First-principles data

We ran r2SCAN on WAlO4 (Cmmm) (under uniaxial strain of +1.5% in the [010] direction, other dimensions fixed) and found that its density of states within about 0.2 eV of the Fermi level is 0.167 states/eV per atom, its energy relative to the unstrained cell is 3.071 meV/atom and its uniaxial stress, positive in tension is 6.445 GPa.
When Ta2W6NbCr (Amm2) is calculated with r2SCAN+rVV10, the density of states within about 0.2 eV of the Fermi level is 0.438 states/eV per atom.
We ran LDA on Ge6SiC (P3m1) ((0001) biaxial strain, ε∥ = -3.6%, ε⊥ = 0) and found that its density of states within about 0.2 eV of the Fermi level is 0.094 states/eV per atom.
We ran optB86b-vdW on MgLa3N (Pmmm) and found that its density of states within about 0.2 eV of the Fermi level is 1.080 states/eV per atom.
When Ti2PBi (P63/mmc) is calculated with MS2, the density of states within about 0.2 eV of the Fermi level is 0.374 states/eV per atom.
When SrIr3Zn2 (P6/mmm) is calculated with LDA, the density of states within about 0.2 eV of the Fermi level is 1.126 states/eV per atom.
When TiCoGa2 (Cmcm) is calculated with PBEsol, the density of states within about 0.2 eV of the Fermi level is 0.548 states/eV per atom, the shear modulus (Hill average) is 63.26 GPa, the Young's modulus (Hill average) is 166.6 GPa, the Poisson's ratio (Hill average) is 0.317, the longitudinal speed of sound in a polycrystal is 5.639 km/s and the transverse speed of sound in a polycrystal is 2.918 km/s.
We ran PBEsol on V2Mn3CoSi2 (R3m) (remark: doubtful: the average over energy may be far from the value at the Fermi level itself, and can even change the other way) and found that its density of states within about 0.2 eV of the Fermi level is 0.374 states/eV per atom.
When corundum-type V2O3 (R-3c) (+3% uniaxial strain along [11-20]) is calculated with PBEsol, the density of states within about 0.2 eV of the Fermi level is 0.352 states/eV per atom, the spin polarisation near the Fermi level is 44.80 % and the largest spin moment on one atom is 1.017 μB. Measurements on unstrained V2O3 (R-3c) find an ordered moment of 1.2 μB (for V).
When PdNi2Si4 (R-3m) is calculated with LAK, the density of states within about 0.2 eV of the Fermi level is 0.254 states/eV per atom.
When Ba2AgAuIn (Imm2) (+2.4% [010] uniaxial strain) is calculated with PBEsol, the density of states within about 0.2 eV of the Fermi level is 0.674 states/eV per atom, the energy relative to the unstrained cell is 1.881 meV/atom and the uniaxial stress, positive in tension is 0.866 GPa.
We ran MS0 on Cd3HgS4 (R-3m) and found that its density of states within about 0.2 eV of the Fermi level is 0.193 states/eV per atom.